DFT results

When a neutral Al vacancy in AlNbO4 (P2/c) (48-atom cell) is calculated with LDA, the cell spin magnetic moment is 3 μB and the maximum spin magnetic moment on a single atom is 0.402 μB. When a neutral nickel monovacancy (V$_{Ni}$) (site 3 of 3) in PtNi$_{3}$O$_{6}$ (R3) (40-atom cell) is calculated with GGA-PBEsol, the cell spin magnetic moment is 0.000 μB and the maximum spin magnetic moment on a single atom is 1.193 μB. When a neutral Fe-on-Al antisite (site 2 of 2) in LaFeAl2O6 (R3) (40-atom cell) is calculated with GGA-PBEsol (remark: not the ground state), the cell spin magnetic moment is 25 μB and the maximum spin magnetic moment on a single atom is 3.860 μB. When substitutional copper on the beryllium site (Cu$_{Be}$) in BaBePH (P3m1) (1 in 9) is calculated with r2SCAN+rVV10 (remark: doubtful: the moment doesn't fit the electron count, so bands are partly filled on this k-mesh), the cell spin magnetic moment is 0.500 μB and the maximum spin magnetic moment on a single atom is 0.122 μB. We ran r²SCAN on Mn substituting for Cr in CrOF3 (P41) (1 in 8) and found that its cell spin magnetic moment is 9 μB and its maximum spin magnetic moment on a single atom is 2.044 μB. When a neutral silver monovacancy (V$_{Ag}$) in Ti$_{2}$AgAl$_{3}$ (R$\bar{3}$m) (24-atom cell) is calculated with MS-PBEl (remark: doubtful), the cell spin magnetic moment is 7.985 μB and the maximum spin magnetic moment on a single atom is 0.914 μB. We ran LAK on substitutional antimony on the selenium site (Sb$_{Se}$) in CrSeI (P2$_{1}$/m) (1 in 8) and found that its cell spin magnetic moment is 23 μB and its maximum spin magnetic moment on a single atom is 3.232 μB. We ran r²SCAN on substitutional chromium on the tantalum site (Cr$_{Ta}$) in Ba$_{2}$BiTaO$_{6}$ (R$\bar{3}$) (1 in 4) (remark: doubtful: the moment doesn't fit the electron count, so bands are partly filled on this k-mesh) and found that its cell spin magnetic moment is 1.461 μB and its maximum spin magnetic moment on a single atom is 1.566 μB.